First-principles data

Within DFT (PBEsol), the (110) CdSnS2 surface (space group P4/mmm) (slab thickness = 8.4 Å) is found to have a work function of 4.01 eV.
the (100) β-tin-type indium(III) antimonide surface (slab thickness = 11.6 Å) was studied in DFT-LDA, where its work function equals 4.48 eV. When InSb (zinc blende, F-43m) is measured, the work function is 4.77 eV.
Within DFT (PBE), the (110) CuAsN2 surface (space group I-42d) (slab thickness = 8.0 Å) is found to have a work function of 5.06 eV.
Within DFT (PBEsol), a Cl_Se center in a sheet of platinum diselenide (1/24 substitution) is found to have a work function of 4.52 eV.
Within DFT (r2SCAN), the (111) YPb3 surface (space group Pm-3m) (slab thickness = 11.3 Å) is found to have a work function of 3.72 eV.
the (10-10) ordered Ta0.5Nb0.5C surface (space group R-3m) (slab thickness = 4.5 Å) was studied in DFT (r2SCAN), where its work function equals 4.44 eV.
The (001) surface of eta-AuSn4 (space group Ccce) (13.0 Å film) was studied in optB88-vdW, where its work function equals 4.24 eV.
The (001) surface of Co2GeSi (space group P21) (13.7 Å film) was studied in DFT (PBE), where its work function equals 4.47 eV.
Within DFT (PBEsol), the (001) Hf2Ag surface (space group I4/mmm) (slab thickness = 17.7 Å) is found to have a work function of 3.91 eV.
Within PBE+rVV10L, the (010) surface of AuCuSn8 (space group C222) (5.9 Å film) is found to have a work function of 3.77 eV.
Within PBE+D4, the (11-20) surface of SrZnAlSi2 (space group P3m1) (4.2 Å film) is found to have a work function of 4.14 eV.
Within DFT (PBE), the (110) HfZr2CN2 surface (space group I4mm) (slab thickness = 6.9 Å) is found to have a work function of 2.70 eV.
the (010) TaNbAsP surface (space group Imm2) (slab thickness = 8.5 Å) was studied in DFT (PBEsol), where its work function equals 4.68 eV.
Within r²SCAN+rVV10, the (110) B2 TiRu surface (slab thickness = 10.8 Å) is found to have a work function of 4.68 eV.
Within DFT (PBE), the (001) surface of Hf2Au (space group I4/mmm) (17.6 Å film) is found to have a work function of 4.01 eV.
the (100) NiPt surface (space group C2/m) (slab thickness = 17.4 Å) was studied in DFT (PBEsol), where its work function equals 5.37 eV.
Within DFT-LDA, a sheet of CuSnO2 (space group P4mm) (3 layers) (remark: doubtful) is found to have a work function of 5.26 eV.
Within rSCAN, a (100) thin film of niobium trialuminide (roughly 8 angstroms thick) is found to have a work function of 4.46 eV.
Within DFT (PBEsol), the (100) rutile vanadium dioxide surface (space group P42/mnm) (slab thickness = 6.9 Å) (remark: doubtful) is found to have a work function of 5.64 eV. Experimentally, VO2 (P21/c) has a work function of 4.81 eV.
Within DFT (PBEsol), the (001) surface of Ru2Rh (space group Cmcm) (10.7 Å film) is found to have a work function of 5.24 eV.
The (100) surface of Na3Sn (space group I4/mmm) (7.2 Å film) was studied in DFT (PBEsol), where its work function equals 2.54 eV.
Within DFT (PBE), the (100) VWSi4 surface (space group C2/m) (slab thickness = 11.8 Å) is found to have a work function of 4.33 eV.
Within DFT (PBEsol), the (100) LaNi2Ge2 surface (space group I4/mmm) (slab thickness = 8.3 Å) is found to have a work function of 3.94 eV.
the (101) PtGe4 surface (space group P4/nbm) (slab thickness = 7.6 Å) was studied in DFT (PBE), where its work function equals 4.13 eV.